A (10-10)-oriented surface of 2H-silicon (10.0 Å thick hydrogen-passivated film) was studied in PET-OMat-S (machine-learned potential), where its E_surf with the bulk solid and H2 molecules as reference states equals 0.082 J/m².
Within DFT-PBEsol, a (001)-oriented surface of Al9Nb2Ta (space group Immm, no. 71) (slab thickness = 11.5 Å) is found to have a γ_surf of 2.15 J/m².
Within rVV10, neutral Ar in an interstitial position (Ar_{i}) in FeAs2 (iron diarsenide) (space group Pnnm, no. 58) (24-atom host supercell, Fe-rich regime) (remark: doubtful: it includes the strain energy of another functional's geometry) is found to have a formation energy of 10.02 eV.
A (100)-oriented surface of Na3HF2 (space group C2/m, no. 12) (slab thickness = 15.1 Å) was studied in HSE06@PBE, where its electron affinity χ equals 0.83 eV.
Within SevenNet-0+D3(BJ) (machine-learned potential), SbI3Cl7F (space group P1, no. 1) is found to have a bulk elastic modulus of 9 GPa.
Within PBE+D3, a (0001)-oriented surface of SiSn (space group R-3m, no. 166) (20.6 Å thick hydrogen-passivated film) is found to have an electron affinity χ of 3.74 eV.
Within DFT-PBE, a (100)-oriented surface of CoLiAs (space group P4/nmm, no. 129) (slab thickness = 3.8 Å) is found to have a magnetic moment per atom of 0.29 μ_B/atom.
The (11-20) surface of CdIn4As4S (space group R3m) (6.5 Å film) was studied in r2SCAN+D3(BJ) (remark: doubtful: it includes the strain energy of another functional's geometry), where its γ_surf equals 0.68 J/m².